{"compound": "CsRbH2BrCl3", "space_group": "C2", "method": "hybrid DFT (HSE06)", "E_form [eV per atom]": -1.29}
{"compound": "CaNi2Ga", "space_group": "P6_3/mmc, No. 194", "method": "DFT-PBEsol", "atomic volume [Å³ per atom]": 17.4}
{"compound": "Au4Al3 (110) surface", "space_group": "I4/mmm, No. 139", "system": "7.3 Å thick film", "method": "DFT-PBEsol", "work function φ [eV]": 4.74}
{"compound": "cesium hydrosulfide (CsHS)", "space_group": "I4/m, No. 87", "system": "(101)-oriented surface, 12.0 Å thick film", "method": "PET-OMAD-S (machine-learned potential)", "specific surface energy [J m⁻²]": 0.14}
{"compound": "Zn4STeSe2", "space_group": "Pm, No. 6", "method": "GW (G0W0@PBE)", "optical absorption threshold at 10 per micron [eV]": 3.572, "reflectivity at 589 nm [%]": 22.47, "refractive index at 589 nm": 2.803, "Im(ñ) at 589 nm": 0.027, "refractive index at 193 nm": 2.924, "Im(ñ) at 193 nm": 2.658}
{"compound": "Ti4Nb3Pt2", "system": "slab model of the (10-10) surface, ca. 8 Å thick, in the ordered crystal's own setting, outermost Pt sites occupied by Au", "method": "hybrid DFT (HSE06)", "remark": "doubtful: this k-mesh is coarse for a metal", "work function φ [eV]": 3.87}
{"compound": "Cs2TlCl5 (100) surface", "space_group": "I4mm, No. 107", "system": "19.3 Å thick film", "method": "HISS+SOC", "conduction band minimum below the vacuum level [eV]": 4.36}
{"compound": "Mn4RhCo3", "space_group": "I4/mmm", "system": "(100) surface, 10.1 Å film", "method": "DFT (r2SCAN)", "D(E) averaged from about 0.2 eV below to about 0.2 eV above EF [states/eV per atom]": 0.692, "spin polarisation near the Fermi level [%]": 54.21, "largest local magnetic moment (spin contribution) [μ_B]": 3.792}